Computed values

compound; space group; case; theory; remark; result
ordered Ga0.5Al1.5O3; R-3; R-3 atomic arrangement with 50% mixed pairs; SevenNet-0+D3(BJ) (machine-learned potential); -; volume 9 Å³/atom
ThZn2; P6/mmm; +1.2% shear deformation between [1-100] and [11-20]; PBEsol; doubtful; ⟨vF⟩ 3.628 10⁵ m/s
GaAl3P2As2; Pm; -; GFN1-xTB (tight binding); -; volume 22 Å³/atom
MgZn2Se3; Pmm2; -; r2SCAN; -; volume 24 Å³/atom
ordered Ge0.5Si2.5N4; Pm; biaxially strained by -3.6% in the (100) plane; PET-MAD-S 1.6 (machine-learned potential); -; "strain energy 41.54 meV/atom; average in-plane stress (σxx + σyy)/2 (tensile > 0) -18.08 GPa"
In2GaAlSb4; P-4m2; -; MACE-MPA-0 (machine-learned potential); -; "VRH shear modulus G 20.60 GPa; E_Hill 53.68 GPa; single-crystal elastic constant C11 78.97 GPa; single-crystal elastic constant C12 19.39 GPa; single-crystal elastic constant C13 37.21 GPa; single-crystal elastic constant C33 62.74 GPa"
NaLaTi2O6; P4/mmm; biaxially strained by +2% in the (110) plane; PBE; -; "strain energy 9.262 meV/atom; average in-plane stress (σxx + σyy)/2 (tensile > 0) 6.316 GPa"
MgSnZn2O4; C2/m; -; PBE; -; volume 12 Å³/atom
Ge3Si5C5Sn3; P3m1; +1% [1-100] uniaxial strain; rev-vdW-DF2; -; average lateral strain -0.268 %
bcc Ga; Im-3m; -; PBE; -; "density of electronic states g(E) within roughly 0.2 eV on either side of the Fermi level 0.404 states/eV per atom; ⟨vF⟩ 16.32 10⁵ m/s"
NaLiO; P63/mmc; -; SCAN; -; harmonic average of the effective mass of holes over crystal directions 1.567 m₀
Ti3Nb3Al2C4; P3m1; +2% uniaxial strain along [11-20]; PBE; -; computed bandgap energy 0.0 eV